Calculated properties

| Crystal | Space group | Method | ⟨ωp⟩ [eV] |
|---|---|---|---|
| Sr2Pd2In | C2/c, no. 15 | r2SCAN+rVV10, from the Fermi surface | 2.51 |